Calculated properties

YMnPt₆ [P4/mmm, no. 123] by r2SCAN → interband ε2 (0.5 eV) 61, interband ε2 (0.75 eV) 53, interband ε2 (1 eV) 33, interband ε2 (1.25 eV) 29, interband ε2 (1.5 eV) 23, interband ε2 (2 eV) 24
AgSn5 [Cmmm] by r2SCAN → interband ε2 (0.5 eV) 121, interband ε2 (0.75 eV) 105, interband ε2 (1 eV) 73, interband ε2 (1.25 eV) 44, interband ε2 (1.5 eV) 30, interband ε2 (2 eV) 23
BaLa2Ag [P4mm] by r2SCAN → interband ε2 (3 eV) 7.2, interband ε2 (5 eV) 3.5
C36 MgNi₂ [P6₃/mmc, no. 194] by r2SCAN → interband ε2 (3 eV) 8.7, interband ε2 (5 eV) 6.4
Ti₄RuRh₃ [P4/mmm, no. 123] by r2SCAN → interband ε2 (3 eV) 24, interband ε2 (5 eV) 13
Zr₂O [P4₂/mnm, no. 136] by r2SCAN → interband ε2 (0.5 eV) 21, interband ε2 (0.75 eV) 22, interband ε2 (1 eV) 22, interband ε2 (1.25 eV) 17, interband ε2 (1.5 eV) 13, interband ε2 (2 eV) 18
Sr₂Pd₄ZnGe₃ [P4̄m2, no. 115] by r2SCAN → interband ε2 (0.5 eV) 74, interband ε2 (0.75 eV) 47, interband ε2 (1 eV) 32, interband ε2 (1.25 eV) 21, interband ε2 (1.5 eV) 17, interband ε2 (2 eV) 11
Pd₆SiBi₂ [Immm, no. 71] by r2SCAN → interband ε2 (3 eV) 11, interband ε2 (5 eV) 6.1